DFT results

compound & space group & system & functional & band gap in RPBE [eV] \\
\hline
BaCu2Sn2 & C2/m & compare: mixture & RPBE & 0.00 \\